{"formula": "amorphous In-Zn-O with In:Zn = 1:1", "case": "mean spectrum of 8 random O atoms, pristine structure from quench run 2, 1 eV line broadening, absolute energy scale set by the measured peak of ZnO", "xc": "r2SCAN with half a core hole", "remark": "such values missed their lab check; a learned potential made the glass", "oxygen K-edge photoabsorption onset (defined by σ reaching 0.25 Mb) [eV]": 531.06, "O K-edge absorption centroid position in the 528–548 eV window [eV]": 538.23, "energy position of peak 1 of 2 in the O K-edge X-ray absorption near-edge structure [eV]": 533.4, "photon energy of O K-edge absorption peak 2 of 2 [eV]": 537.9}
{"formula": "amorphous InGaZnO4 of low density (5.24 g/cm³)", "case": "O atom (neighbours Ga at 1.87 Å (which has 4 O), Zn at 1.96 Å (4 O), In at 2.04 Å (5 O)), defect-free, quenched sample 3, 1 eV broadening, energy scale calibrated to ZnO's measured peak", "xc": "r2SCAN with half a core hole", "remark": "such values missed their lab check; a learned potential made the glass", "oxygen K-edge photoabsorption onset (defined by σ reaching 0.25 Mb) [eV]": 531.99, "O K-edge absorption centroid position in the 528–548 eV window [eV]": 538.67, "O K-edge XAS peak position (only peak) [eV]": 536.2}